Calculated properties

HSE run on a regular O atom near the interface of amorphous HfO2 on amorphous InGa3Zn2O8, 3.4 Å into the amorphous HfO2 from interface 1, total charge +1, reaction: O-H → H on another O, sought towards the channel's middle (remark: one path at one site in one model; an end point may not be fully relaxed; may include a change elsewhere in the stack; the path dips below its end; not checked against measurements) finished: reverse barrier = 0.79 eV, reaction energy (final less initial state) = -0.17 eV
HISS run on a Si dangling bond (backed by two Si and one O) near the interface of HfO2/SiO2 on Si(001), 0.6 Å into the Si from interface 1, the upper (001) face of Si against SiO2, total charge 0, reaction: Si• + NH3 → Si-NH2 + H (remark: one path at one site in one model; the bonds that change differ from those named; the released atom ends up bonded, not free; may include a change elsewhere in the stack; the products have a lower arrangement; not checked against measurements) finished: reverse barrier = 1.07 eV